DFT results

- HfMn6GaGe5 in P6mm: r²SCAN largest local moment 2.46 μB, saturation magnetisation μ_0M_s 0.00 T, abs(P(EF)) 0.00 %, energetic preference for ferromagnetism over the lowest-lying alternative ordering -18 meV per magnetic atom
- Tm3As2S in Immm: r²SCAN modulus of rigidity (G) 65 GPa, modulus of elasticity in tension 158 GPa
- Cu2MnSn in Fm-3m: r²SCAN modulus of rigidity (G) 31 GPa, modulus of elasticity in tension 84 GPa
- LiMnI3 in C2/m: r2SCAN+rVV10 elongation of the Wulff shape 1.99, ECS flatness 1.36, fractional area of the dominant set of symmetry-equivalent faces on the Wulff polyhedron 40 %, average surface energy γ_avg of the Wulff particle 0.16 J/m², formation energy E_f of 5 nm NPs -0.931 eV/atom, sphericity Ψ of the equilibrium particle shape 0.82
- Li2MgSiSe4 in Pmn21: r2SCAN+rVV10 average surface energy γ_avg of the Wulff particle 0.45 J/m², formation energy E_f of 5 nm NPs -1.034 eV/atom
- Ag40InSb7S32 in Cm: r2SCANh bandgap calculated with spin–orbit coupling (SOC) 1.50 eV, density 6.09 g/cc, formation energy with respect to competing phases 21 meV per atom
- (1 1 2) CaCuZnGe2 surface in I-4m2: r²SCAN surface formation energy 0.94 J/m²
- Pb15CdTe16 in Im-3m: HSEsol density 8.28 g/cc, formation energy with respect to competing phases 17 meV per atom
- (1 1 4) TiNb7 surface in I4/mmm: LDA surface formation energy 2.33 J/m²
- Ti3VMo in C2/m, (11-2) surface: r²SCAN electron work function 3.96 eV
- (0001) CsMg4P3 surface in R-3m, against: water: band alignment (HSE06, as a correction to r2SCAN+rVV10) HER driving force of conduction-band electrons at pH 7 from HSE06 4.16 eV, depth of the valence band edge below the water oxidation level at pH 7 with the HSE06 hybrid functional -3.57 eV, limiting overpotential available for splitting neutral water on the most stable crystal face at the HSE06 level -3.57 eV
- CoTh5Se4 in I4/m: r²SCAN V/N 26.2 Å3/atom
- Zr15SnO32 in P1: r2SCAN0 magnetic moment per atom 0.00 Bohr magnetons per atom
- Bi4B6O15 in C2/c: r²SCAN modulus of rigidity (G) 66 GPa, modulus of elasticity in tension 170 GPa
- Ga4GeSb2Te in I-42m: HSE06 theoretical direct band gap 0.79 eV, bandgap calculated with spin–orbit coupling (SOC) 0.57 eV, density 5.39 g/cc, formation energy with respect to competing phases 6 meV per atom
- Ta2P4O15 in P2_1: DD-r2SCANH with spin-orbit coupling theoretical band-gap energy 7.98 eV
- Li2O in Fm-3m: r2SCAN+rVV10 ΔHf -2.00 eV/atom [experimental value: formation enthalpy -142.4 kcal/mol (fluorite type, 298 K)]
- Bi3AsTe6 in R3m: r²SCAN magnitude of the exchange splitting of the conduction band edge 0.00 eV, CB to CB+1 separation ΔE at the CBM k-point 0.20 eV, minimum splitting between the top two valence bands near the VBM 0.31 eV, smallest principal effective mass of holes 0.07 m_0, effective hole mass mh* along the direction of largest mass 0.26 m_0, abs(Ev↑ − Ev↓) 0.00 eV
- La6MoO12 in R-3: HSE06 theoretical band-gap energy 3.72 eV
- (1 1 0) Ni4Al3Si surface in Im-3m: RPBE Cl adsorption energy (RPBE) -0.739 eV
- Ag18NiN6Se5O18 in P3: r²SCAN V/N 14.6 Å3/atom
- GeAs2Te4 in R3m: r2SCAN+rVV10 density 6.26 g/cc, formation energy with respect to competing phases 14 meV per atom, cohesive energy 2.90 eV/atom, electronic density of states at the Fermi level N(EF) 0.02 per eV per atom [experimental value: GeAs2Te4 (trigonal, R-3m): density 6.26 g/cm³ (X-ray density)]
- Pr3Ni6Si2 in Im-3m: r²SCAN elongation of the Wulff shape 1, ECS flatness 1, average surface energy γ_avg of the Wulff particle 1.32 J/m², formation energy E_f of 5 nm NPs -0.309 eV/atom, sphericity Ψ of the equilibrium particle shape 0.96
- Ga2Te5 in I4/m: DD-RSH-CAM with spin-orbit coupling theoretical DD-RSH-CAM minimum direct gap minus fundamental gap 0.04 eV